DFT results

cotunnite-type BaCl2 / DFT-LDA (remark: doubtful: it includes the strain energy of another functional's geometry) / formation energy: -2.78 eV atom⁻¹; vs measured: formation enthalpy -858.1 kJ/mol (298 K)